Task: estimate the rev-vdW-DF2 result for the band of the Hf-O stretch of O bonded to C and Hf (mixed with the O-C stretch of CH3 bonded to O; one mode per cell) at the reacting site after the step O-H* + O-Hf(OMe)3* → (O)2Hf(OMe)2* + MeOH (earlier: Hf(OMe)4 monomer binds at O-H and loses OMe as MeOH) on amorphous SiO2 slab bearing 4.1 OH per square nanometer of surface (in-plane cell area of 1.5 nm²) (remark: such values missed their lab check in r2SCAN+rVV10; one small patch, and a learned potential made the glass; the product may have lower forms).
Answer: harmonic frequency 522 cm⁻¹

Task: estimate the DFT (PBEsol) result for the band of the Ga-O stretch of O bonded to Al, Ga and In (mixed with the Al-O stretch of O bonded to Al, Ga and In; skeletal bend at In bonded to five O; one mode per cell) at the reacting site before the step O-H* + O-AlMe2* → (O)2AlMe* + CH4 (earlier: AlMe3 monomer binds at O-H and loses Me as CH4) on amorphous InGaZnO4 slab bearing 6.9 OH per square nanometer of surface (in-plane cell area of 1.2 nm²) (remark: such values missed their lab check in r2SCAN+rVV10; one small patch, and a learned potential made the glass).
Answer: harmonic frequency 749 cm⁻¹

Task: estimate the r2SCAN+rVV10 result for the band of the wag of CH2 bonded to Al and C (mixed with the rock of CH3 bonded to C; 2 modes per cell) at the reacting site after the step O-H* + AlEt3 → O-AlEt2* + C2H6 on (-111) facet of monoclinic HfO2 hydroxylated to 2.3 terminal and 2.3 bridging OH sites per nm² (in-plane cell area of 1.3 nm²) (remark: such values missed their lab check in r2SCAN+rVV10; the product may have lower forms).
Answer: intensity-weighted band center in the harmonic approximation 1212 cm⁻¹ and ν̃_harm with H replaced by ²H 1013 cm⁻¹

Task: estimate the r2SCAN+rVV10 result for the band of the bend of OH bonded to Si (mixed with the Si-O stretch of OH bonded to Si; one mode per cell) at the reacting site after the step H2O(g) → OH* + H* (at the two atoms of one dimer (bare Si and bare Ge)) on clean Si(001)-2×1 (2.4 nm² cell) (remark: the product may have lower forms).
Answer: harmonic frequency 801 cm⁻¹ and ν̃_harm with H replaced by ²H 629 cm⁻¹

Q: What does r2SCAN+rVV10 give for the band of the N-H stretch of weakly hydrogen-bonded NH bonded to two Si (2 modes per cell) at the reacting site after the step N-H* + N-Hf(NH2)3* → (N)2Hf(NH2)2* + NH3 (earlier: HfCl4 binds at N-H and loses Cl as HCl, then NH3 replaces the grafted group's Cl with NH2, releasing HCl (three times)) on β-Si3N4(0001) with NH2 and NH coverages of 6.0 and 6.0 nm⁻² (in-plane cell area of 1.5 nm²) (remark: such values missed their lab check in r2SCAN+rVV10; the product may have lower forms)?
A: The intensity-weighted band center in the harmonic approximation is 3432 cm⁻¹ and the ν̃_harm with H replaced by ²H is 2507 cm⁻¹.

Q: What does DFT (PBEsol) give for the band of the torsion of CH3 bonded to three Ru (one mode per cell) at the reacting site after the step NMe2* → NMe* + CH3* (earlier: NMe2 is adsorbed alone) on bare Ru(0001) (1.0 nm² cell) (remark: such values missed their lab check in r2SCAN+rVV10; the product may have lower forms)?
A: The harmonic frequency is 503 cm⁻¹.